Simulation summary

[RPBE//rev-vdW-DF2] SiF3 adsorbed on Si-terminated PtSi(011) (axes b < a < c) carrying 10.1 preadsorbed Si per nm², supercell area of 1.58 nm² (remark: the same calculation in rev-vdW-DF2 missed its lab check on clean surfaces): formation energy relative to HF(g), SiH4(g) and H2(g) = -3.68 eV, ΔΔE_ads vs. clean surface (positive = weaker binding) = 0.28 eV
[HSE06] hydrogen interstitial (H_i) in amorphous In-Sn oxide with In:Sn = 1:1, mean over 7 sites with 1 In + 1 Sn around the site, Fermi level at the conduction band minimum, against ½H2 (remark: a learned potential made the glass; not checked against measurements): energy of formation at charge -1, taking only the hydride form for charge -1 = 1.76 eV
[HISS] interstitial H near the interface of SiO2 on relaxed Si0.75Ge0.25(001), 5.8 Å into the amorphous SiO2 from interface 2, bonded to 1 O at charge +1, bonded to 1 Si at charge -1, Fermi level at the VBM of Si0.75Ge0.25, against H2 molecules (remark: one site in one model; not checked against measurements): defect formation energy E_f for q = 0 = 2.39 eV
[rev-vdW-DF2] CH3CHC on Al-terminated ZrAl3(110) with the ZrAl₃-type (D0₂₃) structure (remark: this method missed its lab check): ΔE_f [CH4(g)/H2(g) reference] = 2.79 eV
[HSE06] an N vacancy near the interface of Al2SiO5 on GaN(0001), 6.1 Å into the GaN from interface 2, the N face, (000-1), of GaN against Al2SiO5, at a site bonded to 4 Ga, Fermi level at the VBM of GaN, against N2 molecules (remark: one site in one model; not checked against measurements): defect formation energy E_f for q = +2 = 0.01 eV, defect formation energy E_f for q = +1 = 0.77 eV, defect formation energy E_f for q = 0 = 4.16 eV, defect formation energy E_f for q = -1 = 7.37 eV
[HISS] C interstitial close to the Si(001)/Si4O5N2 interface, 0.7 Å into the Si from interface 2, bonded to 1 H + 3 Si at charge +2, bonded to 3 Si at charge -2, Fermi level at the VBM of Si, against graphite (remark: one site in one model; includes a wider rearrangement of the stack; its rebonding leaves an atom further out short of a bond; not converged with the cell's size; not checked against measurements): defect formation energy E_f for q = -2 = 5.59 eV
[rev-vdW-DF2] Ir(cyclo[CCH2CH2CHCHCH2CH2CH])(MeCp) adsorbed on Ir(111) precovered with 3.7 N per nm², supercell area of 1.61 nm² (remark: this method missed its lab check on clean surfaces; an adsorbate's ring lies on the surface, and has nearly left its metal): formation energy E_f with respect to solid iridium and gaseous CH4 and H2 = 12.06 eV, ΔΔE_ads vs. clean surface (positive = weaker binding) = 0.71 eV
[optB88-vdW//rev-vdW-DF2] TaH(NH3)Cp2 adsorbed on N-terminated ε-TaN(10-11) (remark: the same calculation in rev-vdW-DF2 missed its lab check; an adsorbate's ring lies on the surface, and has nearly left its metal): E_f (vs. Ta(s), CH4(g), NH3(g), H2(g)) = 7.14 eV
[optB88-vdW//rev-vdW-DF2] Hf(MeCp)2(CH3) adsorbed on Si-terminated HfSi(210) (axes b < c < a) (remark: the same calculation in rev-vdW-DF2 missed its lab check): formation energy E_f with respect to solid hafnium and gaseous CH4 and H2 = 9.53 eV
[HISS] interstitial H near the interface of nitrided SiO2 on the polar faces of 4H-SiC, 4.7 Å into the 4H-SiC from interface 2, the C face, (000-1), of 4H-SiC against nitrided SiO2, bonded to 1 C at charge +1, bonded to 4 Si at charge -1, Fermi level at the VBM of 4H-SiC, against H2 molecules (remark: one site in one model; not checked against measurements): defect formation energy E_f for q = +1 = 0.42 eV, defect formation energy E_f for q = 0 = 3.15 eV
[HSE06] In vacancy near the heterointerface of In0.5Ga0.5As grown pseudomorphically on InP(001), 0.8 Å into the InP from interface 1, at a site bonded to 2 As + 2 P, Fermi level at the VBM of In0.5Ga0.5As, against tetragonal In (remark: one site in one model; a broken-symmetry spin state; a hybrid's energy for a metal is a doubtful reference; not checked against measurements): defect formation energy E_f for q = -1 = 4.29 eV
[HISS] interstitial O near SiO2 on Si-strained Si0.5Ge0.5(001), 0.9 Å into the Si0.5Ge0.5 from interface 2, bonded to 1 Ge + 1 Si at charge 0, bonded to 2 Si at charge -2, Fermi level at the VBM of Si0.5Ge0.5, against O2 molecules (remark: one site in one model; its rebonding leaves an atom further out short of a bond; its depth differs with its charge; not checked against measurements): defect formation energy E_f for q = -1 = -1.34 eV, defect formation energy E_f for q = -2 = -0.27 eV